Computed values

| compound | space group | system | functional | result |
|---|---|---|---|---|
| rhombohedral perovskite potassium metaniobate | - | (0001) in-plane biaxial strain of -2% | r2SCANh | calculated energy gap 3.37 eV |
| CaCuZnAl | No. 160 | - | PET-MAD-S 1.6 (machine-learned potential) | bulk elastic modulus 55 GPa |